DFT (r2SCAN) predicts that Si5Ge3Sn2 [Cm] (+1.5% uniaxial strain along [001], other dimensions held) has a mean nearest-neighbor separation of 2.438 Å, a shortest Sn–X distance (X in the first shell) of 2.592 Å and a longest center-to-vertex distance in the Sn coordination polyhedron of 2.645 Å.
r2SCAN+D3(BJ) gives Hf5S6Te4 [P3m1] (+2.25% biaxial (0001) strain at constant perpendicular cell length) a mean nearest-neighbor separation of 2.646 Å, a shortest Hf–X distance (X in the first shell) of 2.547 Å and a longest center-to-vertex distance in the Hf coordination polyhedron of 2.585 Å.
hybrid DFT (HSE06) predicts that Sn4SO7 [R3] (+3% shear strain between [0001] and [1-100]) has a mean nearest-neighbor separation of 2.105 Å, a shortest S–X distance (X in the first shell) of 2.380 Å and a longest center-to-vertex distance in the S coordination polyhedron of 2.383 Å.
DFT (PBEsol) gives Sc4In3Te [Cmmm] (constrained to the Sc4Bi3Te lattice) a mean nearest-neighbor separation of 2.906 Å and a mean In-site bond distance (CN = 6) of 2.980 Å.
DFT (PBEsol) gives CoNi2Cu3Al6 [Pm] (+4.5% biaxial (001) strain at constant perpendicular cell length) a mean nearest-neighbor separation of 2.542 Å, a shortest Ni–X distance (X in the first shell) of 2.509 Å and a longest center-to-vertex distance in the Ni coordination polyhedron of 2.615 Å.
DFT (r2SCAN) gives Cu2ZnIn2Se5 [Cm] (constrained to the Cu2CdIn2Se5 lattice) a mean nearest-neighbor separation of 2.495 Å and a mean Zn-site bond distance (CN = 4) of 2.516 Å.
hybrid DFT (HSE06) gives zinc silicate-V (+3% biaxial (001) strain at constant perpendicular cell length) a mean nearest-neighbor separation of 1.815 Å, a shortest Si–X distance (X in the first shell) of 1.651 Å and a longest center-to-vertex distance in the Si coordination polyhedron of 1.722 Å.
DFT (r2SCAN) predicts that CuAg5 [Cmmm] (+3% biaxial (001) strain at constant perpendicular cell length) has a mean nearest-neighbor separation of 2.859 Å, a shortest Cu–X distance (X in the first shell) of 2.854 Å and a longest center-to-vertex distance in the Cu coordination polyhedron of 2.899 Å.
DFT (PBEsol) gives Fe2Mn3Pt [P-3m1] (-3.6% biaxial (0001) strain at constant perpendicular cell length) a mean nearest-neighbor separation of 2.396 Å, a shortest Pt–X distance (X in the first shell) of 2.470 Å and a longest center-to-vertex distance in the Pt coordination polyhedron of 2.521 Å.
r2SCAN+rVV10 predicts that Sn4S3Se [Pmm2] (on the lattice of Pb4S3Se) has a mean nearest-neighbor separation of 2.587 Å and a mean Sn-site bond distance (CN = 5) of 2.924 Å.
DFT (r2SCAN) gives HgZn4S2Te3 [R3m] (+1% biaxial (0001) strain at constant perpendicular cell length) a mean nearest-neighbor separation of 2.502 Å, a shortest Hg–X distance (X in the first shell) of 2.775 Å and a longest center-to-vertex distance in the Hg coordination polyhedron of 2.779 Å.
DFT (r2SCAN) predicts that TiCu4 [I4/m] (+4.5% biaxial strain in the (001) plane, other dimensions held) has a mean nearest-neighbor separation of 2.650 Å, a shortest Ti–X distance (X in the first shell) of 2.662 Å and a longest center-to-vertex distance in the Ti coordination polyhedron of 2.701 Å.